Formula; System; Functional; Remark; Quadrupole coupling C_Q of ¹¹⁵In [MHz]; Field-gradient asymmetry η
amorphous InGaZnO4 quenched at 3 K/ps; "In atom (bonded to 6 O; to 7 O without the defect; 2.24 Å from the defect) at an O vacancy (charge +2; the missing O was bonded to 3 In and 1 Zn; nearest metals In at 2.2 Å, In at 2.3 Å, In at 2.6 Å, Zn at 2.7 Å and Ga at 3.1 Å)"; DFT-r2SCAN; "such values missed their lab check, which had only other elements; a learned potential made the glass"; 148; 0.54